compound, space group, theory, strongest Raman line efficiency [×10⁻⁹ per cm per sr], total Raman efficiency [×10⁻⁹ per cm per sr]
infinite-layer SrCuO2, "P4/mmm, #123", r2SCAN, 0, 0
LiEuH3, "Pm-3m, #221", r2SCAN, 0, 0